* rock-salt CoO (Fm-3m), +0.8% biaxial strain in the (110) plane: PBEsol+SOC (remark: not the ground state) density of states within about 0.2 eV of the Fermi level 1.935 states/eV per atom, largest spin moment on one atom 2.347 μB, largest orbital moment on one atom, in size 0.165 μB [experiment: unstrained CoO (Fm-3m): ordered moment 3.8 μB (for Co, bulk)]
* ordered GaTe$_{0.25}$Se$_{0.75}$ (Pm): rev-vdW-DF2 volume 26.4 Å³/atom
* cesium thallium arsenide Cs$_4$TlAs$_3$ (Pmm2): r2SCAN formation energy -0.48 eV/atom
* Co-Pt-Pd-Ni compound Co$_3$Pt$_2$PdNi$_6$ (Pmm2): EAM (force field) volume 11.7 Å³/atom
* BN$_2$Sc (C2/m), uniaxial strain ∥ [100]: +2%: r2SCAN density of states within about 0.2 eV of the Fermi level 0.072 states/eV per atom, energy relative to the unstrained cell 4.036 meV/atom, uniaxial stress, positive in tension 6.924 GPa
* Li-Ag-Zn compound LiAg$_4$Zn$_4$ (I4/mmm): MACE-MPA-0 (machine-learned potential) elastic constant C44 38.13 GPa, Poisson's ratio (Hill average) 0.356, longitudinal speed of sound in a polycrystal 3.496 km/s, transverse speed of sound in a polycrystal 1.654 km/s, elastic Debye temperature 220.4 K
* ordered ZnS$_{0.5}$Se$_{0.5}$ (Cmc2$_1$): PBEsol+D3(BJ) (remark: doubtful: it includes the strain energy of another functional's geometry) energy relative to the Pm order 2.101 meV/atom
* B5PAs2Sb2 (Imm2): PET-OMAD-S (machine-learned potential) bulk modulus 124 GPa
* silver gold gallium selenide AgAuGa$_2$Se$_4$ (I$\bar{4}$), uniaxial strain ∥ [100]: +2.25%: SG4 energy relative to the unstrained cell 1.267 meV/atom, uniaxial stress, positive in tension 0.772 GPa
* CsKIn2F6 (R3), +2.4% biaxial strain in the (10-10) plane: PBEsol calculated band gap 2.93 eV
* NbZrSe2Te2 (C2/m): PBEsol+DMFT largest lasting moment of a d shell in the paramagnet 0.272 μB, largest instantaneous moment of a d shell 1.762 μB, mass enhancement of the quasiparticles 1.131
* Ca$_2$O$_3$S$_3$Zr$_2$ (Fmm2): PET-OMat-S (machine-learned potential) lowest optical phonon at the zone centre (negative if imaginary) -98.42 cm⁻¹
* M'-YTaO4 (P2/c), +2.4% shear strain between [100] and [010]: PBEsol energy relative to the unstrained cell 1.585 meV/atom, shear stress 1.749 GPa
* rhombohedral KHgN3O6 (R3, no. 146): r2SCAN hole mass (harmonic mean over directions) 1.462 m_e, shear modulus (Hill average) 7.74 GPa, Young's modulus (Hill average) 21.29 GPa, elastic constant C11 40.61 GPa, elastic constant C12 24.44 GPa
* Cu$_2$MnSSe$_3$Si (Cm): PET-OMat-S (machine-learned potential) (remark: without LO-TO splitting) highest zone-center phonon 434 cm-1
* Pu-Ga compound PuGa$_3$ (Pm$\bar{3}$m): HSE06 magnetic moment 0.00 μB/atom
* zirconium niobium aluminum carbide Zr$_3$NbAl$_2$C$_2$ (P3m1): PET-OMat-S (machine-learned potential) formation energy -0.66 eV/atom
* S$_2$Se$_2$SnZr (P3m1), (0001)-plane biaxial strain: +1.2%: r²SCAN+D3(BJ) electron effective mass 0.46 m_e
* Ba2MnNbO6 (Fm-3m), spins ferromagnetic: rMGGAC calculated band gap 0.00 eV
* Ti2ZnGa (P4/mmm): PET-OMat-S (machine-learned potential) formation energy -0.36 eV/atom
* Co$_2$Ga$_2$Hf$_2$IrRh (P$\bar{4}$m2): BEEF-vdW formation energy -0.65 eV/atom
* Pb4SSe2Te (F222): MN12-SX onset of strong absorption (10 per μm) 2.054 eV, reflectance at 589 nm 47.03 %, refractive index at 589 nm 5.305, refractive index at 193 nm 0.700, extinction coefficient at 193 nm 1.633
* Fe-Pt-Ni compound Fe$_5$Pt$_4$Ni (P4/mmm): PBEsol+DMFT largest lasting moment of a d shell in the paramagnet 2.504 μB, largest instantaneous moment of a d shell 2.761 μB
* silver gold phosphide AgAu$_5$P (P4/mmm): r2SCAN bulk modulus 125 GPa